HSE06 predicts that InScYN3(110) surface in No. 107 (9.5 Å thick) has an ionisation energy of 4.29 eV.

PBE0@PBE gives a sheet of BiSb3Se4Te2 an ionisation energy of 6.25 eV.

HSE06 gives a sheet of PtHfSSe3 in No. 6 (1L nanosheet) (remark: doubtful) an ionisation energy of 5.79 eV.

r2SCAN gives a (110) film of SiO2 (ca. 11 Å thick) an ionisation energy of 8.51 eV.

HSE06@PBE predicts that Zn2CdS2Se(11-20) surface in No. 156 (7.9 Å thick) has an ionisation energy of 6.53 eV.

PBE predicts that a Cr atom occupying a W lattice site in a sheet of WSSe (dopant: Cr, 25%) (remark: doubtful) has an ionisation energy of 5.00 eV.

PBE predicts that the (110) surface of HfZrO4 in I41/a (7.1 Å film) has an ionisation energy of 5.87 eV.

r2SCAN gives ordered Ge0.25Si0.75(11-20) surface in No. 160 (hydrogen-terminated film, 11.6 Å thick) an ionisation energy of 4.70 eV.

PBEsol gives InAlSc4N6(010) surface in No. 12 (9.4 Å thick) an ionisation energy of 3.57 eV.

PBE gives a sheet of GeP an ionisation energy of 5.67 eV.

LAK predicts that wolframite-type NbInO4(001) surface (10.3 Å thick) has an ionisation energy of 7.08 eV.

PBEsol predicts that the (110) surface of GaAlN2 in P4/mmm (4.1 Å film) has an ionisation energy of 4.48 eV.